First-principles data

Compound & Symmetry & System & Theory & Remark & Result \\
\hline
beta-Si3N4 & P63/m & Gd on Si's site, in the growth that favours it most, with chemical potentials relative to the elements of -3.13 eV for Gd and -1.6 eV for Si & r2SCAN with HSE06 band edges & not converged with the cell's size; the guest's 4f shell is frozen; not checked against measurements & formation energy with Fermi level at valence band top (charge -2) 12.59 eV \\
cristobalite-like germanium diselenide & I-42d, #122 & rhodium at the germanium position, in the growth that favours it most, with chemical potentials relative to the elements of -1.18 eV for Rh and -0.49 eV for Ge & r2SCAN+rVV10 with HSE06 band edges & not checked against measurements & formation energy with Fermi level at valence band top (charge +2) 1.74 eV; formation energy with Fermi level at valence band top (charge +1) 1.63 eV; formation energy with Fermi level at valence band top (charge 0) 2.20 eV; formation energy with Fermi level at valence band top (charge -1) 3.30 eV; formation energy with Fermi level at valence band top (charge -2) 5.31 eV; formation energy with Fermi level at valence band top (charge -3) 7.16 eV \\
orthorhombic antimony selenide & - & zinc interstitial, in the growth that favours it most, with chemical potentials relative to the elements of -1.18 eV for Zn & r2SCAN+rVV10 with HSE06 band edges & a lower state may be missing; not checked against measurements & formation energy with Fermi level at valence band top (charge +2) -0.57 eV; formation energy with Fermi level at valence band top (charge +1) 0.67 eV; formation energy with Fermi level at valence band top (charge 0) 1.15 eV; formation energy with Fermi level in mid gap 0.84 eV \\
GaAl7N8 & Cm & K on Al's site, an ordered alloy, on the 2a site with 4 N neighbours at a mean 1.90 Å, in the growth that favours it most, with chemical potentials relative to the elements of -0.18 eV for K and -2.23 eV for Al & r2SCAN with HSE06 band edges + a polaron self-interaction correction & a lower state may be missing; not converged with the cell's size; not checked against measurements & formation energy with Fermi level at valence band top (charge -1) 8.87 eV \\
tellurantimony (antimony telluride) & - & platinum interstitial, in the growth that favours it most, with chemical potentials relative to the elements of -1.14 eV for Pt & r2SCAN+rVV10 with HSE06 band edges & an unsure finite-size correction; a lower state may be missing; the defect may not keep this charge in a larger cell; not checked against measurements & formation energy with Fermi level at valence band top (charge +4) 2.69 eV; formation energy with Fermi level at valence band top (charge +3) 2.43 eV; formation energy with Fermi level at valence band top (charge +1) 2.03 eV \\
luzonite-type Ga$_3$AlAs$_4$ & - & gold at the aluminum position, an ordered alloy, in the growth that favours it most, with chemical potentials relative to the elements of 0 eV for Au and -1.17 eV for Al & r2SCAN with HSE06 band edges & the defect may not keep this charge in a larger cell; not checked against measurements & formation energy with Fermi level at valence band top (charge +2) 2.39 eV \\
2H-molybdenum ditelluride & - & scandium at the molybdenum position, in the growth that favours it most, with chemical potentials relative to the elements of -3.61 eV for Sc and -0.92 eV for Mo & r2SCAN+rVV10 with HSE06 band edges & not checked against measurements & formation energy with Fermi level at valence band top (charge 0) 1.87 eV; formation energy with Fermi level at valence band top (charge -1) 2.37 eV; formation energy with Fermi level at valence band top (charge -2) 3.19 eV; formation energy with Fermi level at valence band top (charge -3) 4.30 eV; formation energy with Fermi level in mid gap 1.77 eV \\
silicon carbodiimide nitride & Aea2, #41 & gallium at the carbon position, with chemical potentials relative to the elements of -1.3 eV for Ga and 0 eV for C & r2SCAN with HSE06 band edges & the host itself is unstable; the chemical potentials are unsure; not converged with the cell's size; an unsure finite-size correction; not checked against measurements & formation energy with Fermi level at valence band top (charge -3) 16.18 eV \\
MgZn$_3$Se$_4$ & P-43m, #215 & hafnium at the magnesium position, an ordered alloy, in the growth that favours it most, with chemical potentials relative to the elements of -1.25 eV for Hf and -1.24 eV for Mg & r2SCAN with HSE06 band edges + a polaron self-interaction correction & not checked against measurements & formation energy with Fermi level at valence band top (charge +1) 0.13 eV \\
cubic ceria & - & gold interstitial, with the pure elements as reservoirs & HSE06 & a lower state may be missing; an unsure finite-size correction; not checked against measurements & formation energy with Fermi level at valence band top (charge +5) -2.45 eV \\
magnesium aluminate spinel & - & erbium at the magnesium position, in the growth that favours it most, with chemical potentials relative to the elements of -1.71 eV for Er and -0.73 eV for Mg & r2SCAN with HSE06 band edges & the guest's 4f shell is frozen; not checked against measurements & formation energy with Fermi level at valence band top (charge +1) -3.13 eV; formation energy with Fermi level at valence band top (charge -1) 11.63 eV; formation energy with Fermi level in mid gap 0.47 eV \\
Ge$_4$SeS$_3$ & P-1, #2 & iodine at the sulfur position, an ordered alloy, on the 2i site with 3 Ge neighbours at a mean 2.43 Å, in the growth that favours it most, with chemical potentials relative to the elements of -1.06 eV for I and -0.6 eV for S & r2SCAN+rVV10 with HSE06 band edges & not converged with the cell's size; not checked against measurements & formation energy with Fermi level at valence band top (charge +1) 0.86 eV; formation energy with Fermi level in mid gap 1.67 eV \\
rhombohedral bismuth selenide & R-3m, #166 & chlorine at the selenium position, on the 6c site with 3 Bi neighbours at a mean 2.85 Å, in the growth that favours it most, with chemical potentials relative to the elements of -1.72 eV for Cl and -0.73 eV for Se & r2SCAN+rVV10 with HSE06 band edges + a hydrogenic model with r2SCAN's band mass & not checked against measurements & formation energy with Fermi level at valence band top (charge 0) 0.41 eV \\
InAl$_3$As$_4$ & P-43m, #215 & potassium at the indium position, an ordered alloy, in the growth that favours it most, with chemical potentials relative to the elements of -1.18 eV for K and -0.63 eV for In & r2SCAN with HSE06 band edges & not converged with the cell's size; not checked against measurements & formation energy with Fermi level at valence band top (charge +2) 3.49 eV \\
Al2SbAs & P-4m2 & Ru on Al's site, an ordered alloy, in the growth that favours it most, with chemical potentials relative to the elements of -1.3 eV for Ru and -0.48 eV for Al & r2SCAN+rVV10 with HSE06 band edges & not checked against measurements & formation energy with Fermi level at valence band top (charge +1) 2.76 eV; formation energy with Fermi level at valence band top (charge 0) 3.31 eV; formation energy with Fermi level at valence band top (charge -1) 4.47 eV; formation energy with Fermi level at valence band top (charge -2) 6.38 eV; formation energy with Fermi level in mid gap 3.31 eV \\
ferroelectric strontium bismuth tantalate & - & nitrogen at the oxygen position, on the 8b site with 1 Ta neighbours at a mean 1.89 Å, in the growth that favours it most, with chemical potentials relative to the elements of -1.03 eV for N and -2.25 eV for O & r2SCAN with HSE06 band edges & not checked against measurements & formation energy with Fermi level at valence band top (charge +4) -3.97 eV; formation energy with Fermi level at valence band top (charge +3) -2.41 eV; formation energy with Fermi level at valence band top (charge +2) -0.10 eV; formation energy with Fermi level at valence band top (charge +1) 2.03 eV; formation energy with Fermi level at valence band top (charge 0) 3.67 eV; formation energy with Fermi level at valence band top (charge -1) 5.14 eV \\